MgSn2ZnO4 [Pm], neutral Zn vacancy, 32-atom cell, from the pure elements by MACE-MPA-0+D3(BJ) (machine-learned potential) → defect formation enthalpy ΔH_f 0.8 eV
ordered Mg0.5Zn0.5Sc [P4/mmm], neutral Sc_Zn, 32-atom cell by PBEsol → D(E) averaged from about 0.4 eV below to about 0.4 eV above E_F 1.091 states/eV per atom
TiNi2Ga [P4/mmm], (1 1 0)-oriented surface, 8.5 Å film by optPBE-vdW (remark: doubtful: it includes the strain energy of another functional's geometry) → surface energy σ 1.2 J/m²
Y2Pt [Pnma], Ag_Pt, 1 in 8 by PBEsol → ΔE_sub 2.1 eV
Ba3AlN3 [P63/m], (0001) surface, 11.1 Å film by HSE06 → calculated band gap 1.4 eV
barium thioaluminate [P4/nbm] by mBEEF (remark: doubtful) → hole effective mass (harmonic mean over directions) 1.201 m_0
LaNbMnGe2 [I-4m2], (1 0 0)-oriented surface, 4.0 Å film by rev-vdW-DF2 → D(E) averaged from about 0.2 eV below to about 0.2 eV above E_F 0.939 states/eV per atom, spin polarisation near the Fermi level -7.67 %, highest spin moment of any atom 2.022 μ_B
Hg3Zn4S7 [I-4m2], Cl substituting for S (site 2 of 4), 1 in 14 by r2SCAN → lattice parameter along the a axis 3.950 Å, unit cell dimension c 40.69 Å, average distance from the dopant site to its 4 nearest neighbors 2.735 Å, volume change per atom 2.557 %
RuIr3 [R-3m], (11-20)-oriented surface, 5.4 Å film by TM → calculated band gap 0.0 eV
Y2Zr2BiSb [Cmcm] by PET-OMat-S (machine-learned potential) → volume per atom 26 Å3/atom
NbWMoS6 [P3m1], Se substituting for S (site 1 of 6), 1 in 24 by rVV10 → ΔE_sub 0.7 eV
SrCu2Sn [R-3m], (11-20)-oriented surface, 8.9 Å film by PBEsol → E_vac − E_F 3.8 eV
Ca2MoN3 [P-1], S_N (site 2 of 3), 1 in 18 by HSE06 → calculated energy gap between occupied and unoccupied states 0.000 eV
Mg2Sn5 [P4/mbm], (1 0 0)-oriented surface, 15.6 Å film by HSE06 → D(E) averaged from about 0.2 eV below to about 0.2 eV above E_F 0.371 states/eV per atom
NbMo3S3Se5 [Cm], Te substituting for Se (site 3 of 5), 1 in 10 by rVV10 → ΔE_sub 0.7 eV
Al5GaN2As4 [Cm] by r2SCAN → mean nearest-neighbor distance d_NN(Al) 2.055 Å
Al4NP2Sb [Pmm2] by PBEsol → D(E) averaged from about 0.4 eV below to about 0.4 eV above E_F 0.164 states/eV per atom
IrCo8Ni3 [P3m1], Mn_Ni (site 3 of 3), 16.7% Mn by EV93 → D(E) averaged from about 0.4 eV below to about 0.4 eV above E_F 1.045 states/eV per atom, spin polarisation near the Fermi level -52.37 %, total magnetic moment per cell 34.83 μ_B, highest spin moment of any atom 2.945 μ_B
A-type yttrium oxide [P-3m1], (10-11)-oriented surface, 5.5 Å film by r2SCAN → surface energy σ 1.7 J/m² [observed: Y2O3 (cubic, Ia-3): mean surface energy = 1.66 J/m² (surface enthalpy)]
Ca4MgSe5 [R-3m] by DD-r2SCANH → calculated widest band gap in the vicinity of the Fermi level 3.527 eV, calculated energy gap between occupied and unoccupied states 3.527 eV
Ti3TaNb [C2/m], (110) surface, 12.8 Å film by optB88-vdW → calculated band gap 0.0 eV
Fe5Co2Ni [I4/mmm], neutral Va_Ni, 32-atom cell by AM05 → D(E) averaged from about 0.4 eV below to about 0.4 eV above E_F 0.831 states/eV per atom, spin polarisation near the Fermi level -50.48 %, total magnetic moment per cell 68.55 μ_B, highest spin moment of any atom 2.701 μ_B
AcOCl [P4/nmm], (100) surface, 10.5 Å film by r2SCAN → ionization potential 5.3 eV
Hf2PtSe4Te2 [Cm] by rVV10 → volume per atom 26 Å3/atom